Simulation summary

Q: What does rev-vdW-DF2//r²SCAN+rVV10 give for H2 adsorbed on hydroxylated β-Ga2O3(010) with 5.8 terminal OH and 5.8 bridging OH per nm² (molecular adsorption, coverage 0.73 nm⁻²) (remark: not checked against measurements)?
A: The adsorption energy (negative if bound) is -0.08 eV.

Q: What does HSE06 ΔSCF on r²SCAN+rVV10 geometries give for an N atom (bonded to C and Nb) of gaseous (tert-butylimido)tris(diethylamido)niobium (Nb(NtBu)(NEt2)3) (free gas-phase molecule) (remark: its lab check passed, but lacked some of these elements)?
A: The core-level N 1s binding energy (from the vacuum level, calibrated to one measured line) is 401.72 eV and the core-level N 1s binding-energy shift (relative to N bonded to 3 H in gaseous NH3) is -3.80 eV.

Task: estimate the r²SCAN+rVV10 result for an unsupported (100) nanosheet of 7 cation layers taken from cubic rock-salt MgO (Fm-3m) (3×3 cell, bare, doped with 1 Ca for Mg per 79 Å² cell, dopants in the outermost cation layer) (remark: not checked against measurements; the k-mesh can miss a band edge).
Answer: ionisation energy (face near the dopants) 5.07 eV, ionisation energy (far face) 5.46 eV, electron affinity (face near the dopants) 1.05 eV, electron affinity (far face) 1.45 eV and calculated band gap (counting any surface states) 4.01 eV

Q: What does PBEsol ΔSCF on r²SCAN+rVV10 geometries give for a surface O atom (bonded to In, and to Hf of the adsorbate; accepting an H bond from O; 0.7 Å above the adsorbate-free surface's top heavy atom) beside the adsorbed product of the step O-H* + Hf(NEtMe)4 → O-Hf(NEtMe)3* + HNEtMe on hydroxylated (111) surface of bixbyite-type In2O3 with a bridging OH coverage of 3.4 nm⁻² (θ = 0.56 nm⁻²) (remark: its lab check passed, but had no case like this; the product may have lower forms; less sure, as electrons probably drifted into a level that the hole pulls down)?
A: The core-level O 1s binding energy (from the vacuum level of the adsorbate-free surface, calibrated to one measured line) is 533.86 eV and the core-level O 1s binding-energy shift (relative to the substrate's own line) is -0.20 eV.

Q: What does RPBE give for a single Pd adatom on one layer of pseudomorphic Pd on Ru(0001) (remark: the same calculation in r2SCAN+rVV10 missed its lab check on metal adatoms; the added element's arrangement is assumed)?
A: The adsorption energy from the free atom (negative if bound) is -2.085 eV.

Task: estimate the PBEsol result for S atom adsorption on the (111) surface of Ni (#225) (unreconstructed vicinal (557), A-type steps, 12.0 Å terraces, one S per 7.3 Å of step, S in an hcp site at the step, bound to 2 edge and 1 terrace Ni atoms) (remark: not checked against measurements; on a coarse k-mesh; may be a saddle).
Answer: energy above its best site at the step 0.47 eV

Q: What does HSE06 give for an added N atom (bonded to 1 O at 1.20 Å and 2 In at 2.26 to 2.40 Å; 0.2 Å into the amorphous InGaZnO4 from the interface) at an O vacancy with added N (charge +3; spin moment 2 μB; 0.2 Å into the amorphous InGaZnO4 from the interface) in a stack of a-SiO2-coated a-InGaZnO4 (remark: one small model of the interface; includes a wider rearrangement of the stack; atoms move off their sites)?
A: The intrinsic-atomic-orbital (IAO) charge of N (ground state) is -0.21 e.

Task: estimate the PBEsol (partly with r²SCAN force constants) + T-matrix and Boltzmann transport result for Ta on C's site in 3C-SiC (F-43m) (charge +1, Ta relaxed off the site, no free-carrier scattering, 1e20 defects/cm³) (remark: the same calculation in r2SCAN missed its lab check on dopants that give free carriers; may not be converged in the phonon mesh; from a small supercell, whose images affect the defect strongly).
Answer: lattice thermal conductivity at 300 K (with only the defect's mass change) 157 W/(m K)

Q: What does r2SCAN give for a pair made of a native oxygen interstitial and a native oxygen interstitial (O_i–O_i) in InGaZnO4 (#10) (ordered cation sublattice, most stable configuration taken separately for each charge state) (remark: the pair may not be bound; not checked against measurements)?
A: The lowest principal value of the elastic dipole (positive if it expands the crystal) (charge 0) is 16.0 eV, the middle principal value of the elastic dipole (positive if it expands the crystal) (charge 0) is 20.2 eV and the highest principal value of the elastic dipole (positive if it expands the crystal) (charge 0) is 28.5 eV.

Q: What does HSE06 + one-dimensional multiphonon theory give for a substitutional molybdenum impurity at the hafnium site (Mo_Hf) in baddeleyite-type HfO2 (total magnetic moment 1 μB for q = +1 and 2 μB for q = 0) (remark: the host also self-traps holes; from an extrapolated curve; such values missed their lab check badly, and real capture can be far faster)?
A: The direct multiphonon capture cross-section at 300 K (hole capture at charge 0) is 1.1e-21 cm², the direct multiphonon capture cross-section at 150 K (hole capture at charge 0) is 2.6e-22 cm², the direct multiphonon capture cross-section at 450 K (hole capture at charge 0) is 7.7e-21 cm², the direct multiphonon capture coefficient at 300 K (hole capture at charge 0) is 7.3e-15 cm³/s and the activation energy of the capture cross-section near 300 K (hole capture at charge 0) is 0.10 eV.

Q: What does harmonic transition-state theory on RPBE//rev-vdW-DF2 give for HCHO(a) → HCO(a) + H(a) on the Pt(111) facet (remark: the reactant is unbound in this method, so this means little)?
A: The log10 of the forward rate constant in s⁻¹ (200 °C) is 12.5, the log10 of the forward rate constant in s⁻¹ (300 °C) is 12.6 and the log10 of the forward rate constant in s⁻¹ (400 °C) is 12.6.

Q: What does ωB97M-V//ωB97X-D3(BJ) give for gaseous BBr(SH) (name: bromo(sulfanyl)boron) (remark: not checked against measurements)?
A: The adiabatic electron affinity is 1.33 eV.

Task: estimate the LDA result for polar orthorhombic (Pca21) Hf0.5Zr0.5O2 ((001) film, -1% biaxial strain, Hf16Zr16O64 SQS cell, homogeneous polarization switching with polar and spacer layers interchanged) (remark: not checked against measurements).
Answer: switching barrier 58.4 meV per formula unit and spontaneous polarization (half the charge switched along c) 59.4 μC/cm²

Task: estimate the harmonic transition-state theory on RPBE//rev-vdW-DF2 result for the reaction SiBr3* → SiBr2* + Br* on Si-terminated tetragonal MoSi2(112) (remark: the saddle has no imaginary mode on a rigid slab; the saddle is mainly another motion than the bond's breaking).
Answer: log10 of the forward rate constant in s⁻¹ (200 °C) 7.4, log10 of the forward rate constant in s⁻¹ (300 °C) 8.2, log10 of the forward rate constant in s⁻¹ (400 °C) 8.8 and log10 of the backward rate constant in s⁻¹ (300 °C, per site at unit coverages) 5.8

Task: estimate the PBEsol result for polar orthorhombic ZrO2 (space group 29) with cation-site Al at 6.25% and compensating O vacancies on 1.56% of the O sublattice ((111)-oriented film at -1% biaxial strain, single Zr30Al2O63 special quasirandom structure) (remark: not checked against measurements; the polar phase is strongly distorted).
Answer: calculated band gap (counting any defect levels) 3.63 eV

Q: What does r2SCAN give for an O atom (bonded to 4 In; 2.72 Å from the defect) at an O vacancy (charge +2; the missing O was bonded to 4 In; nearest metals In at 2.3 Å, In at 2.3 Å, In at 2.3 Å, In at 2.5 Å and In at 3.3 Å) in non-crystalline In-Zn oxide of metal composition In:Zn = 1:1 (remark: such values missed their lab check; a learned potential made the glass; the structure isn't a minimum in HSE06; includes a lasting rearrangement of the glass)?
A: The quadrupole coupling C_Q of ¹⁷O is 3.21 MHz and the field-gradient asymmetry η is 0.64.

Q: What does HSE06 on r²SCAN+rVV10 geometries give for antipolar orthorhombic Pbca HfO2 with a cerium cation fraction of 6.25% (εxx = εyy = -1% referred to the polar phase's (111) plane, this phase's own lowest-energy orientation, one SQS realization, Hf30Ce2O64) (remark: not checked against measurements)?
A: The energy relative to the polar Pca21 film is -10.4 meV per formula unit.

Q: What does rev-vdW-DF2 give for C/RuSi(110) with mixed Ru/Si termination (CsCl-type) (lateral cell area: 0.97 nm²) (remark: not checked against measurements)?
A: The mean formation energy per adsorbate (1.0 per nm², against CH4(g) and H2(g)) is 2.18 eV and the mean formation energy per adsorbate (4.1 per nm², against CH4(g) and H2(g)) is 2.45 eV.

Q: What does HSE06 give for a pair made of a copper interstitial defect and a substitutional carbon impurity at the silicon site (Cu_i–C_Si) in α-quartz SiO2 (charge +2, spin 1/2, about C1 symmetry, nucleus: O with 1 Si at 1.61 Å and 1 Cu at 1.80 Å, 1.8 Å from the atom with the most spin)?
A: The isotropic ¹⁷O hyperfine coupling a is -13.9 MHz, the axial ¹⁷O hyperfine coupling b (A∥ = a + 2b) is -21.2 MHz, the net spin on the atom (in its Voronoi cell) is 0.121 electrons, the net s spin on the atom (in its PAW sphere) is 0.002 electrons and the net p spin on the atom (in its PAW sphere) is 0.097 electrons.

Q: What does r²SCAN-D4//ωB97X-D3(BJ) give for the gas-phase ion-pair formation e⁻ + PhCHO → Ph⁻ + HCO⁺ + e⁻ (parent molecule: benzaldehyde) (remark: not checked against measurements)?
A: The thermochemical threshold energy at 0 K is 11.58 eV.

Q: What does ωB97M-V//r²SCAN+rVV10 give for the reaction C4H9S* + H2O → BuSH + OH* at a full inhibitor layer of butanethiol (bound by BuSH + OH* → C4H9S* + H2O; 5.6 per nm²) on Cu2O(100) surface bearing 5.6 bridging OH groups per nm², representing the native oxide of copper (slab cell with a surface area of 1.43 nm²) (remark: r2SCAN+rVV10 missed its lab check on layers' densities and losses)?
A: The activation barrier (from the adsorbed state) is 2.46 eV, the transition-state energy (relative to the separated reactants) is 2.32 eV and the reaction energy (from the separated reactants to the separated products) is 1.54 eV.

Task: estimate the r²SCAN+rVV10 result for a 4-atom Rh cluster on Ag(111) (lowest form found, unreacted with the surface) (remark: this method missed its lab check).
Answer: binding energy per atom against isolated adatoms (positive if bound) 1.18 eV, energy to detach one atom as an isolated adatom 1.77 eV, energy per atom relative to the bulk metal 1.83 eV, binding energy per atom against free atoms (positive if bound) 3.96 eV and energy to split into adsorbed clusters of 2 and 2 atoms 2.02 eV

Task: estimate the ωB97M-V/C-PCM//B3LYP-D4 result for OH⁻-mediated Si–O bond scission in the SiO2 model cluster Si(OH)3-OSi(OH)3 in water (no further explicit waters, etchant at 1 mol/L, associative path) (remark: this method missed its lab check; with so few waters the separated reactants lie too high, so the etchant seems too reactive).
Answer: Gibbs energy of the reactant complex relative to the separated reactants (25 °C) -91.3 kJ/mol, Gibbs energy of the first transition state relative to the separated reactants (Si-O forms and H transfer, 25 °C) -50.6 kJ/mol, Gibbs energy of the intermediate relative to the separated reactants (adduct, 25 °C) -78.5 kJ/mol, Gibbs energy of the second transition state relative to the separated reactants (Si-O breaks, 25 °C) -57.4 kJ/mol and Gibbs energy of the product complex relative to the separated reactants (25 °C) -77.4 kJ/mol

Q: What does HISS give for a Si vacancy near the interface of SiO2 on Si0.75Ge0.25(001) strained to Si (4.8 Å into the Si0.75Ge0.25 from interface 2, at a site bonded to 1 Ge + 3 Si) (remark: one site in one model; a nearby site is lower; a lower state of another sort isn't counted; the same calculation in HSE06 missed its lab check)?
A: The transition level above valence band of Si0.75Ge0.25 (+1/0) is 0.10 eV and the transition level above valence band of Si0.75Ge0.25 (0/-1) is 0.68 eV.

Q: What does ωB97M-V//ωB97X-D3(BJ) give for the gas-phase dissociation VO(OMe)⁻ → V(OMe) + O⁻ (remark: not checked against measurements; unsure, as CCSD(T) disagrees)?
A: The dissociation energy at 0 K is 6.11 eV.

Q: What does ωB97M-V//r²SCAN+rVV10 give for SOCl2 on clean Si(100)-p(2×2) with buckled dimers (coverage 0.85 per nm², reacted: split into SO (on Si) and 2 × Cl (on Si), 2 S-Cl bonds opened) (remark: the same calculation in r2SCAN+rVV10 missed its lab check; other products may be lower)?
A: The reactive adsorption energy from the gas (negative if exothermic) is -7.38 eV.

Task: estimate the r²SCAN+rVV10//rev-vdW-DF2 result for CH3CH2CH_ads on rhodium (211) (remark: the same calculation in rev-vdW-DF2 missed its lab check; the slab's lower magnetic state isn't used).
Answer: formation energy (against CH4(g) and H2(g)) 1.59 eV

Task: estimate the r2SCAN result for a sodium interstitial defect (Na_i) in Al7BN8 (#8) (alloy with an ordered atomic arrangement) (remark: this charge state isn't settled).
Answer: distance from the Na atom to its nearest neighbour, N (charge -1) 2.04 Å

Q: What does PBE0-D3(BJ) on r²SCAN+rVV10 geometries give for the reaction Si-O + HF → Si-F + H-O of one molecule with one Si-O bond in amorphous SiOCN with 11 at.% H (Si40O40N18C10H14 model) (attack at Si bearing 3 O and 1 C, leaving O attached to 2 Si with a bond angle of 144°, at one 1.64 Å bond selected for a low-energy product) (remark: the same calculation in r2SCAN+rVV10 missed its lab check on reaction energies; the glass is a bond-switching model)?
A: The reaction energy (from the free gas and the empty glass, negative if favourable) is -1.26 eV.

Q: What does r2SCAN give for interstitial H at the metastable form of the coincidence interface of NiAl(110) with N-terminated wurtzite AlN(000-1) (ground-state solute site, one solute per 0.93 nm² of interface, lattice-matched at 8:11 surface cells with a 12.4° twist, AlN strained by 3.7% and -2.7%) (remark: an idealized interface, with no sites tried inside the AlN; the clean interface may be only metastable)?
A: The shortest H-Ni distance from the solute is 1.63 Å, the shortest H-Al distance from the solute is 2.07 Å, the Bader charge of the H solute is -0.36 e and the Voronoi volume of the H solute is 11.9 Å³.

Task: estimate the r²SCAN-D4//ωB97X-D3(BJ) result for the gas-phase dissociative ionization e⁻ + Si(NMe2)3 → Si(NMe2)2 + NMe2⁺ + 2 e⁻ (remark: not checked against measurements; a ground state's spin is unsure; the ion is taken intact, though it has a lower isomer).
Answer: thermochemical threshold energy at 0 K 10.64 eV

Task: estimate the RPBE result for an ordered alloy with Cd on 1 of 8 Al sites in AlN (P63mc) (wurtzite structure, neutral Al7CdN8 cell of symmetry P3m1, in tension along [0001], other stresses relaxed).
Answer: true tensile stress (at 12.2% tensile strain) 27.6 GPa, true tensile stress (at 12.5% tensile strain) 27.7 GPa and true tensile stress (at 12.8% tensile strain) 27.2 GPa